DFT results

| compound | symmetry | method | result |
|---|---|---|---|
| Mg5Pt6Zn | Immm, no. 71 | r2SCAN | Pt-5d N(EF) per eV per Pt atom 0.22; Zn-3d N(EF) per eV per Zn atom 0.008 |
| Ti2NbAu | P4/mmm, no. 123 | r2SCAN | Ti-3d N(EF) per eV per Ti atom 1.07; Nb-4d N(EF) per eV per Nb atom 1.33; Au-5d N(EF) per eV per Au atom 0.22 |
| Ba4AuBi2 | R-3m, no. 166 | r2SCAN+rVV10 | Ba-5d N(EF) per eV per Ba atom 0.89; Au-5d N(EF) per eV per Au atom 0.014; Bi-6s N(EF) per eV per Bi atom 0.084; Bi-6p N(EF) per eV per Bi atom 0.077 |
| CoCu3Be4 | P4/mmm, no. 123 | r2SCAN | Co-3d N(EF) per eV per Co atom 0.48; Cu-3d N(EF) per eV per Cu atom 0.11 |
| Y3Co2Si7 | Amm2, no. 38 | r2SCAN | Y-4d N(EF) per eV per Y atom 0.50; Co-3d N(EF) per eV per Co atom 0.80; Si-3p N(EF) per eV per Si atom 0.25 |
| La2Au4GaGe3 | P-4m2, no. 115 | r2SCAN | Ge-4p N(EF) per eV per Ge atom 0.35 |
| V6Ge5 | Ibam, no. 72 | r2SCAN | V-3d N(EF) per eV per V atom 0.87; Ge-4s N(EF) per eV per Ge atom 0.014; Ge-4p N(EF) per eV per Ge atom 0.076 |
| La4Ga2Si5 | P2/m, no. 10 | r2SCAN | La-5d N(EF) per eV per La atom 0.51; La-4f N(EF) per eV per La atom 0.063; Ga-4s N(EF) per eV per Ga atom 0.009; Ga-4p N(EF) per eV per Ga atom 0.16; Si-3p N(EF) per eV per Si atom 0.16 |
| double hexagonal close-packed cerium | P6_3/mmc, no. 194 | r2SCAN | Ce-5d N(EF) per eV per Ce atom 0.54; Ce-4f N(EF) per eV per Ce atom 1.20 |
| Ca3Ni7Zn2 | R-3m | r2SCAN | Ca-3d N(EF) per eV per Ca atom 0.21; Ni-3d N(EF) per eV per Ni atom 0.87; Zn-3d N(EF) per eV per Zn atom 0.012 |
| YHfCu | I4/mmm, no. 139 | r2SCAN | Y-4d N(EF) per eV per Y atom 0.41; Hf-5d N(EF) per eV per Hf atom 0.39; Cu-3d N(EF) per eV per Cu atom 0.059 |
| CaLaPd5Sb2 | P4/mmm, no. 123 | r2SCAN | Ca-3d N(EF) per eV per Ca atom 0.080; La-5d N(EF) per eV per La atom 0.35; La-4f N(EF) per eV per La atom 0.058; Pd-4d N(EF) per eV per Pd atom 0.14; Sb-5s N(EF) per eV per Sb atom 0.022; Sb-5p N(EF) per eV per Sb atom 0.22 |
| Mg2In6Sn | C2/m, no. 12 | r2SCAN | In-5s N(EF) per eV per In atom 0.13; In-5p N(EF) per eV per In atom 0.35; Sn-5s N(EF) per eV per Sn atom 0.072; Sn-5p N(EF) per eV per Sn atom 0.53 |
| ordered LaIn1.5Ga0.5 | Fmmm, no. 69 | r2SCAN | La-5d N(EF) per eV per La atom 0.88; La-4f N(EF) per eV per La atom 0.061; In-5s N(EF) per eV per In atom 0.013; In-5p N(EF) per eV per In atom 0.20; Ga-4s N(EF) per eV per Ga atom 0.012; Ga-4p N(EF) per eV per Ga atom 0.20 |
| TbRh2Ge2 | I4/mmm | r2SCAN | Tb-5d N(EF) per eV per Tb atom 0.73; Rh-4d N(EF) per eV per Rh atom 0.50; Ge-4s N(EF) per eV per Ge atom 0.024; Ge-4p N(EF) per eV per Ge atom 0.26 |
| Mg4PdZn | I422, no. 97 | r2SCAN | Pd-4d N(EF) per eV per Pd atom 0.12; Zn-3d N(EF) per eV per Zn atom 0.005 |
| MgPd4GaAl2 | R-3m, no. 166 | r2SCAN | Pd-4d N(EF) per eV per Pd atom 0.20; Ga-4s N(EF) per eV per Ga atom 0.072; Ga-4p N(EF) per eV per Ga atom 0.26; Al-3p N(EF) per eV per Al atom 0.36 |
| La2PdSn2 | C2/m, no. 12 | r2SCAN | La-5d N(EF) per eV per La atom 0.90; La-4f N(EF) per eV per La atom 0.077; Pd-4d N(EF) per eV per Pd atom 0.18; Sn-5s N(EF) per eV per Sn atom 0.018; Sn-5p N(EF) per eV per Sn atom 0.29 |
| SmFe2Ge2 | I4/mmm, no. 139 | r2SCAN | Sm-5d N(EF) per eV per Sm atom 0.36; Fe-3d N(EF) per eV per Fe atom 0.50; Ge-4s N(EF) per eV per Ge atom 0.015; Ge-4p N(EF) per eV per Ge atom 0.15 |
| Sr2Au5Ge3 | Ibam, no. 72 | r2SCAN | Sr-4d N(EF) per eV per Sr atom 0.37; Au-5d N(EF) per eV per Au atom 0.10; Ge-4s N(EF) per eV per Ge atom 0.046; Ge-4p N(EF) per eV per Ge atom 0.48 |
| Sc2AsTe | P63/mmc | r2SCAN | Sc-3d N(EF) per eV per Sc atom 0.97; As-4s N(EF) per eV per As atom 0.002; As-4p N(EF) per eV per As atom 0.040; Te-5s N(EF) per eV per Te atom 0.003; Te-5p N(EF) per eV per Te atom 0.052 |
| Sc2Ni2Ge | Immm, no. 71 | r2SCAN | Sc-3d N(EF) per eV per Sc atom 0.93; Ni-3d N(EF) per eV per Ni atom 0.36; Ge-4s N(EF) per eV per Ge atom 0.025; Ge-4p N(EF) per eV per Ge atom 0.32 |
| Sr4Pt3Au | Pmm2, no. 25 | r2SCAN | Sr-4d N(EF) per eV per Sr atom 0.24; Pt-5d N(EF) per eV per Pt atom 0.093; Au-5d N(EF) per eV per Au atom 0.023 |
| Pd4PtAg3 | C2/m, no. 12 | r2SCAN | Pd-4d N(EF) per eV per Pd atom 1.35; Pt-5d N(EF) per eV per Pt atom 1.55; Ag-4d N(EF) per eV per Ag atom 0.11 |
| Ca3Ag7Ga4 | C2/m, no. 12 | r2SCAN | Ca-3d N(EF) per eV per Ca atom 0.38; Ag-4d N(EF) per eV per Ag atom 0.059; Ga-4s N(EF) per eV per Ga atom 0.048; Ga-4p N(EF) per eV per Ga atom 0.70 |
| Cs4Ag3NpBr12 | Im-3m, no. 229 | r2SCAN+U | Ag-4d N(EF) per eV per Ag atom 0.38; Np-6d N(EF) per eV per Np atom 0.016; Np-5f N(EF) per eV per Np atom 0.029; Br-4p N(EF) per eV per Br atom 0.19 |
| Hf3Ti2Al | Cmmm | r2SCAN | Hf-5d N(EF) per eV per Hf atom 0.74; Ti-3d N(EF) per eV per Ti atom 0.82; Al-3p N(EF) per eV per Al atom 0.32 |
| Tl3Pu2O7 | Cmmm, no. 65 | r2SCAN+rVV10 | Tl-6s N(EF) per eV per Tl atom 0.005; Tl-6p N(EF) per eV per Tl atom 0.007; Pu-6d N(EF) per eV per Pu atom 0.028; Pu-5f N(EF) per eV per Pu atom 1.21; O-2p N(EF) per eV per O atom 0.14 |
| CaCo2Ge2 | I4/mmm, no. 139 | r2SCAN | Ca-3d N(EF) per eV per Ca atom 0.20; Co-3d N(EF) per eV per Co atom 0.49; Ge-4s N(EF) per eV per Ge atom 0.028; Ge-4p N(EF) per eV per Ge atom 0.18 |
| La6Au2PN | P2_1/c, no. 14 | r2SCAN+rVV10 | La-5d N(EF) per eV per La atom 0.83; La-4f N(EF) per eV per La atom 0.067; Au-5d N(EF) per eV per Au atom 0.062; P-3p N(EF) per eV per P atom 0.071; N-2p N(EF) per eV per N atom 0.051 |
| AuBi2As | R-3m, no. 166 | r2SCAN+rVV10 | Au-5d N(EF) per eV per Au atom 0.085; Bi-6s N(EF) per eV per Bi atom 0.024; Bi-6p N(EF) per eV per Bi atom 0.55; As-4s N(EF) per eV per As atom 0.058; As-4p N(EF) per eV per As atom 0.29 |
| Ca2LaCu4Ga2 | C2/m, no. 12 | r2SCAN | Ca-3d N(EF) per eV per Ca atom 0.42; La-5d N(EF) per eV per La atom 1.22; La-4f N(EF) per eV per La atom 0.081; Cu-3d N(EF) per eV per Cu atom 0.10; Ga-4s N(EF) per eV per Ga atom 0.031; Ga-4p N(EF) per eV per Ga atom 0.64 |